Simulation summary

Crystal  Symmetry  System  Functional  Remark  E_f [eV]
ordered Si0.5Ge0.25Sn0.25  P-3m1  neutral missing Si atom (next to 1 Ge and 3 Sn), 32-atom simulation cell, with respect to the elemental phases  TPSS  doubtful: it includes the strain energy of another functional's geometry  0.99
Au8Ni4Ba  I4/mmm  neutral native Ni interstitial, 26-atom simulation cell, with respect to the elemental phases  HSE  doubtful: it includes the strain energy of another functional's geometry  2.42
Sn3Si4C3  P1  neutral missing C atom (site 3 of 3), 30-atom simulation cell, with respect to the elemental phases  GGA-PBEsol  -  -2.46
In3Cu8Hf  P1  neutral missing In atom (next to 12 Cu, 3 Hf and 1 In), 36-atom simulation cell, with respect to the elemental phases  r²SCAN  -  1.32
Hf4S3Se4Te  Pm  neutral missing S atom (site 2 of 3), 24-atom simulation cell, with respect to the elemental phases  TM  doubtful: it includes the strain energy of another functional's geometry  4.40
Hf2TaNb3N6  P3m1  neutral Nb vacancy (site 1 of 3), 48-atom cell, from the pure elements  HSE  doubtful: it includes the strain energy of another functional's geometry  3.25
Li2TeI6  -  neutral missing Te atom in a sheet, 63-atom simulation cell, with respect to the elemental phases  r²SCAN  doubtful: it includes the strain energy of another functional's geometry  3.88
In2Au4Pd  Cmmm  neutral In on the Au site (site 2 of 2), 28-atom simulation cell, with respect to the elemental phases  HSE  doubtful: it includes the strain energy of another functional's geometry  0.09